| crystal | space group | case | theory | remark | result |
|---|---|---|---|---|---|
| gas-phase dissociation pyrrolidine → C4H8N (SMILES [CH]1CCCN1) + H | - | - | CCSD(T)//ωB97X-D3(BJ) | not checked against measurements | bond dissociation energy at 0 K 3.84 eV |
| gaseous Hf(NMe2)2⁺ | - | doublet, cation of: bis(dimethylamido)hafnium | ωB97X-D3(BJ) | - | Hirshfeld charge of the hafnium atom 0.84 e; Hirshfeld fragment charge of each dimethylamide ligand 0.08 e; Hirshfeld ρs(Hf) 0.93; Hirshfeld spin on each dimethylamide ligand 0.04 |
| a free-standing (110) film of 6 cation layers cut from tetragonal (P42/nmc) HfO2 | - | indexed on a 3.6 × 3.6 × 5.2 Å cell, with 1 HF taken up on each face per 26 Å² cell | HSE06 on r²SCAN+rVV10 geometries | not checked against measurements; it may have no barrier to the lower form; sensitive to the arrangement of H; only metastable; the k-mesh can miss a band edge | mean electron affinity χ of the two faces, referenced to the bulk conduction band minimum 2.71 eV |
| Pd(OH)⁺ formation from gas-phase PdO(OH) (e⁻ + PdO(OH) → Pd(OH)⁺ + O + 2e⁻) | - | - | CCSD(T)//ωB97X-D3(BJ) | not checked against measurements | 0 K thermochemical threshold energy 11.85 eV |
| hexagonal ReB2 | P6_3/mmc, #194 | r2SCAN-relaxed structure | LAK + Boltzmann transport with a constant relaxation time | the same calculation in r2SCAN missed its lab check on Hall coefficients for a constant mean free path; the mean Hall coefficient's sign depends on the scattering that is assumed; so anisotropic that a polycrystal's value can lie far from the mean | weak-field ordinary Hall coefficient at 295 K with the magnetic field along the a axis 0.822 ×10⁻¹⁰ m³/C; RH (ordinary, B → 0, B ∥ c, T = 295 K, negative if electron-like) -2.47 ×10⁻¹⁰ m³/C; ordinary Hall effect (OHE) coefficient averaged over orientations at 295 K (weak field, negative for electrons) -0.274 ×10⁻¹⁰ m³/C |
| BH adsorbed on the Ru (0001) facet | - | - | RPBE//rev-vdW-DF2 | the same calculation in rev-vdW-DF2 missed its lab check | formation energy with BH3(g) and H2(g) as reference states -1.38 eV |
| gaseous SiClBr3 | - | name: tribromochlorosilane | ωB97M-V//ωB97X-D3(BJ) | - | E(cation, optimized) − E(cation, neutral geometry) -0.53 eV |
| the aqueous half-reaction [MoO3Cl]⁻ + H2O + e⁻ ⇌ [MoO2Cl(OH)2]²⁻ | - | - | PBE0-D3(BJ)/SMD//B3LYP-D4 with no outer waters and a literature proton hydration energy | the same calculation in ωB97M-V/SMD missed its lab check; the method's mean absolute error on like measurements is 0.38 V | E°_red (vs. SHE) -1.05 V |
| rutile SnO2 | P42/mnm | Si on O's site | r²SCAN with HSE06 band edges | a further charge may be stable | highest stable charge state 6 e; lower limit of the stable charge states 3 e |
| EtSH adsorbed on bare rutile TiO2(110) | - | molecular adsorption, coverage 0.87 nm⁻² | rev-vdW-DF2//r²SCAN+rVV10 | not checked against measurements; depends on the slab's thickness | ΔE_ads (negative means binding) -1.06 eV |
| formation of the Br⁺ fragment ion from gaseous RuBr4⁺ by neutral loss of RuBr3 | - | - | ωB97M-V//ωB97X-D3(BJ) | not checked against measurements | energy change on dissociation at 0 K 4.32 eV |
| zincite (ZnO) | - | palladium-for-zinc substitution, spin state with total moment 2 μB for defect charge +2 and 3 μB for defect charge +1 | r²SCAN | a lower electronic state was found; one vibration describes it poorly; one charge would lose its carrier to a band; such values missed their lab check | effective harmonic phonon energy of the q = +2 potential energy curve in the +2/+1 configuration coordinate diagram 39 meV; mean number of phonons emitted (Huang–Rhys factor) on relaxing in charge state +1 from the charge +2 geometry 36; effective harmonic phonon energy of the q = +1 potential energy curve in the +2/+1 configuration coordinate diagram 37 meV |
| PF2* dissociation to PF* + F* on the CoSi(100) surface exposing both Co and Si | - | - | RPBE//rev-vdW-DF2 | not checked against measurements | energy of reaction with all species adsorbed separately -0.38 eV |
| thermal ALD process for TaSi2 with TaBr5 as the first precursor and SiH2I2 as the second reactant on Si-terminated TaSi2(10-12) | - | doses: 10 Pa for 2 s then 100 Pa for 10 s, with 5 s purges | a mean-field microkinetic model on rev-vdW-DF2 (worse than guessing on published processes) | this model missed its lab check; some by-products' volatility is assumed; self-limited growth | net Si gain per ALD cycle at a substrate temperature of 300 °C 1.0 atoms/nm²; net Ta gain per ALD cycle at a substrate temperature of 300 °C 0.51 atoms/nm² |
| low-density amorphous structure of InGaZnO4 at 5.24 grams per cubic centimetre | - | O atom (bonded to 4 In; 3.46 Å from the defect) at an O vacancy (charge +2; the missing O was bonded to 1 In and 2 Zn; nearest metals Zn at 2.2 Å, In at 2.4 Å, Zn at 3.0 Å, Ga at 3.1 Å and Ga at 3.2 Å) | LAK on r²SCAN geometries | such values missed their lab check; a learned potential made the glass | nuclear quadrupole coupling constant C_Q of ¹⁷O -2.48 MHz |
| Sc-doped rocksalt GaN with 25% of the cation sites substituted | - | fully relaxed, single Ga36Sc12N48 SQS | r²SCAN+rVV10 | this method missed its lab check | energy referenced to the wurtzite polymorph 436.0 meV per formula unit |
| H2O* dissociation to OH* + H* on the NiAl(110) surface exposing both Al and Ni | - | - | rev-vdW-DF2 | - | d(O–H) at the transition state for the bond being cleaved 1.40 angstrom; imaginary frequency of the transition state (magnitude, rigid slab) 933 1/cm; net Bader charge on the adsorbate in the activated complex -0.56 e; ZPVE correction to the forward barrier height -0.18 eV |
| Pd_5 cluster on hydroxylated α-Al2O3(0001) with 15.3 bridging OH groups per nm² | - | most stable configuration found, no reaction with the surface | r²SCAN+rVV10 | this method missed its lab check; this method wrongly makes the bulk metal magnetic | formation energy per metal atom (reference: bulk metal) 1.92 eV |
| gas-phase abstraction Pt(MeCp)(CH3)3 + OH → Pt(cyclo[C(CH2)CHCHCHCH])(CH3)3 + H2O | - | - | transition-state theory with Eckart tunneling on ωB97M-V//ωB97X-D3(BJ) | not checked against measurements | log10 rate constant (cm3 molecule-1 s-1, 100 °C, high-P limit) -13.8; log10 rate constant (cm3 molecule-1 s-1, 200 °C, high-P limit) -13.7; log10 rate constant (cm3 molecule-1 s-1, 300 °C, high-P limit) -13.6; log10 rate constant (cm3 molecule-1 s-1, 400 °C, high-P limit) -13.5 |
| amorphous indium gallium zinc oxide with an atomic ratio of In:Ga:Zn = 3:1:2 | - | O atom (bonded to 2 In, 1 Ga and 1 Zn; 3.13 Å from the defect) at an O vacancy (charge 0; the missing O was bonded to 1 In, 2 Ga and 1 Zn; nearest metals In at 1.7 Å, Ga at 2.0 Å, Zn at 2.1 Å, Ga at 2.2 Å and In at 3.7 Å) | LAK on r²SCAN geometries | such values missed their lab check; a learned potential made the glass; it may ionize in a larger cell | nuclear quadrupole coupling constant C_Q of ¹⁷O -1.89 MHz |
| β-Si3N4 | P6_3/m, #176 | vacancy on the Si sublattice, charge state -4, free-carrier scattering neglected, directionally averaged | HSE06 (partly with r²SCAN force constants) + T-matrix and Boltzmann transport | the same calculation in r2SCAN missed its lab check on dopants that give free carriers; the defect's scattering is probably a little low; this method makes the pure crystal's conductivity far too high; a defect's relative effect may be much too large; a lower structure may have been missed; this charge state may not be the stable one | defect concentration at which κ_latt(300 K) is 10% below its defect-free value 3.9e+18 per cm³; defect concentration at which κ_latt(300 K) is 50% below its defect-free value 5.6e+19 per cm³ |
| adsorbate-free Si(100) with buckled Si-Si dimers in a p(2×2) arrangement | - | C atom (bonded to 3 C and N) of intact adsorbed tBuNH2, areal coverage of 0.85 per square nanometer | r²SCAN ΔSCF on r²SCAN+rVV10 geometries | - | C 1s XPS peak position on a binding-energy scale zeroed at the adsorbate-free surface's vacuum level and calibrated with one measured line 292.03 eV |
| wurtzite ZnO with Mg on 16.7% of the cation sites | - | (0001) film at -1% biaxial strain, one quasi-random Zn40Mg8O48 cell, uniform polarization reversal through the layered hexagonal structure | r²SCAN+rVV10 | - | V‡ per cation site 21.57 Å³; c/a ratio at the saddle point 1.521; theoretical energy band gap (at the transition state) 1.86 eV |
| zinc blende AlN with Dy on 16.7% of the cation sites | - | stress-free, one quasi-random Al40Dy8N48 cell | HSE06 on r²SCAN+rVV10 geometries | not checked against measurements; 4f levels left out | valence-band-edge shift from the wurtzite phase, referenced to the anions -0.05 eV; CBM offset from the wurtzite phase with alignment at the anions -0.61 eV |
| clean Si0.25Ge0.75(001)-2×1 | - | band of the umbrella of SiH3 bonded to Si (one mode per cell) at the reacting site after the step Si2H6(g) → Si2H5* + H* (at the two atoms of one dimer (bare Si and bare Si)), simulation cell of 2.5 nm² | r²SCAN+rVV10 | the product may have lower forms | harmonic wavenumber 829 1/cm; harmonic wavenumber after deuteration (H → D) 622 1/cm |
| an isolated pair of neutral Be and Pd atoms | - | lowest electronic state found, relative to the separate atoms | scalar-relativistic CCSD(T) | not checked against measurements | pair interaction energy at an interatomic distance of 0.125 Å 8472.6 eV; pair interaction energy at an interatomic distance of 0.15 Å 6139.1 eV; pair interaction energy at an interatomic distance of 0.2 Å 3622.5 eV; pair interaction energy at an interatomic distance of 0.25 Å 2338.2 eV; pair interaction energy at an interatomic distance of 0.3 Å 1554.5 eV; pair interaction energy at an interatomic distance of 0.35 Å 1058.5 eV |
| protolytic equilibrium [Ni(OH)2(H2O)4] ⇌ [Ni(OH)3(H2O)3]⁻ + H⁺ in aqueous medium | - | - | r²SCAN-D4/SMD//B3LYP-D4 with 12 explicit outer waters | the same calculation in ωB97M-V/SMD missed its lab check; the method's mean absolute error on like measurements is 2.6 log units | pK_a at 25 °C 8.6 |
| amorphous GaZnO_x (Ga/Zn = 5/1) | - | Ga atom (bonded to 5 O; 3.37 Å from the defect) at interstitial H (charge -1; as a hydroxyl; nearest metals Ga at 2.4 Å, Ga at 2.4 Å, Zn at 2.9 Å, Ga at 2.9 Å and Ga at 3.3 Å) | r²SCAN | not checked against measurements; a learned potential made the glass; metals trap two of the electrons, and in HSE06 such forms are almost never as stable as charge +1; without the cell's charged background, about 0.2 eV higher per unit of positive charge; with the core hole its sign may differ | initial-state gallium 1s core-electron binding energy minus its mean value in the film without defects 0.25 eV; defect-induced initial-state shift in the Ga 1s binding energy of the same atom 0.06 eV |
| AlN(10-10), with one NH2 on each top Al and one H on each top N | - | band of the bend of NH bonded to three Al (12 modes per cell), 0.9 nm² cell | PBEsol | not checked against measurements; rough, from few k-points | IR intensity per cell summed over both in-plane directions 2500 km/mol |
| the reaction W(OH)Cl4* → WOCl4* + H* on W(110) | - | - | optB88-vdW//rev-vdW-DF2 | the same calculation in rev-vdW-DF2 missed its lab check | intrinsic activation energy of the surface step, from the adsorbed reactant 0.79 eV |
| one Cl atom replacing one O atom in amorphous Ga-Zn oxide (Ga:Zn atomic ratio 1:2) | - | O site with Ga–O = 1.85 Å and Zn–O = 1.97, 2.02, 2.12 Å before defect formation | HSE06 | a learned potential made the glass; not checked against measurements; one site in one model | reaction energy for filling the oxygen vacancy with ½Cl2 (charge state 0 → +1, Fermi level at the CBM, negative if favorable) -1.61 eV; reaction energy for filling the oxygen vacancy with ½Cl2 (charge state +2 → +1, Fermi level at the CBM, negative if favorable) -2.24 eV |
| amorphous GaZnO_x (Ga/Zn = 1/1) | - | O atom (bonded to 2 Ga and 1 Zn at 1.84 to 2.02 Å), quenched sample no. 1, free of defects | HSE06 on r²SCAN geometries | such values missed their lab check; a learned potential made the glass | nuclear quadrupole coupling constant C_Q of ¹⁷O 4.77 MHz |